A substitutional nitrogen impurity at the carbon site in hexagonal V₄ZnGeC₂ (P6̄m2, hexagonal) (1 of 8 replaced) was studied in DFT-r2SCAN, where its lattice parameter a equals 2.948 Å, its unit-cell edge length c equals 12.52 Å, its average of the 6 shortest interatomic distances from the doping site equals 2.000 Å and its ΔV/V (per-atom volumes) equals -0.301 %.
Within r²SCAN+rVV10, the (110) face of cubic Ra₂PbTeO₆ (Fm3̄m, cubic) (film thickness 12.3 Å) is found to have an ionization energy of 5.21 eV.
Within SevenNet-l3i5 (machine-learned potential), cubic Pt₄SeS₃ (Pm3̄m, cubic) is found to have a G_VRH of 23.87 GPa, a Young's modulus (Voigt–Reuss–Hill average) of 67.66 GPa, a highest zone-center phonon frequency of the computed cell of 123.3 cm-1, a Poisson's ratio (Hill) of 0.417, an isotropic aggregate VP of 3.809 km/s and a shear sound speed (polycrystalline) of 1.435 km/s.
The (0001) surface of GdCd3 (P63/mmc) (7.4 Å film) was studied in DFT-PBEsol, where its calculated energy band gap equals 0.00 eV.
Within MACE-MPA-0 (machine-learned potential), a substitutional niobium impurity at the neptunium site in monoclinic NpSi₂ (C2/c, monoclinic) (1 of 8 replaced) is found to have an energy of substitution of 1.16 eV.
The (110) face of tetragonal Ti₃VFe₄ (P4/mmm, tetragonal) (film thickness 8.2 Å) was studied in DFT-PBEsol, where its net spin moment equals 0.03 μ_B/atom.
Within r²SCAN+SOC, a substitutional bismuth impurity at the mercury site in tetragonal AgHg₂TlS₄ (I4̄2m, tetragonal) (with 12.5% bismuth) is found to have a calculated largest gap near EF of 0.216 eV and a calculated HOMO-LUMO energy gap ΔEHL of 0.000 eV.
Within DFT-HSE06, the (010) surface of Sc2CuGa2 (C2/m) (8.2 Å film) is found to have a workfunction of 3.88 eV.
The (100) surface of Al2BP3 (Imm2) (3.6 Å film) was studied in r²SCAN+D3(BJ), where its electron affinity χ equals 3.81 eV.
Within LAK, orthorhombic ZrCoNi₅Si₆ (Cmm2, orthorhombic) (remark: doubtful: it includes the strain energy of another functional's geometry) is found to have a mixing energy relative to ZrCo₆Si₆ and ZrNi₆Si₆ in the P6/mmm structure of 2.340 meV atom⁻¹.
A neutral vacancy on the tellurium sublattice in tetragonal YAsTe (P4/nmm, tetragonal) (48-atom supercell) was studied in DFT (LDA), where its N(E) within ~0.4 eV of EF equals 0.247 states/eV per atom.
A neutral Ge vacancy (site 1 of 5) in SnGe7Se7Te (Pmm2) (32-atom cell) was studied in DFT-r2SCAN, where its calculated HOMO-LUMO energy gap ΔEHL equals 0.000 eV.
Within DFT-HSE06, C substituting for Si in ZrSiO4 (I41/amd) (25% C) is found to have a lattice parameter a of 6.587 Å, a unit-cell edge length c of 5.826 Å, an average of the 4 shortest interatomic distances from the doping site of 1.410 Å and a ΔV/V (per-atom volumes) of -3.316 %.
Within DFT-r2SCAN, a substitutional yttrium impurity at the scandium site (next to 1 Ga, 3 Ni, 4 Rh and 6 Sc) in rhombohedral Sc₄Rh₂NiGa (R3̄m, rhombohedral) (1 of 16 replaced) is found to have a lattice parameter a of 4.589 Å, a unit-cell edge length c of 22.58 Å, an average of the 14 shortest interatomic distances from the doping site of 3.040 Å and a ΔV/V (per-atom volumes) of 1.298 %.
Within DFT-PBEsol, InSb-IV (Cmcm) is found to have a lattice parameter a of 5.990 Å, a b-axis length of 6.269 Å and a unit-cell edge length c of 17.24 Å.
Within DFT-HSE06, tetragonal HfTi₃Zn₄ (P4/mmm, tetragonal) is found to have a calculated HOMO-LUMO energy gap ΔEHL of 0.000 eV.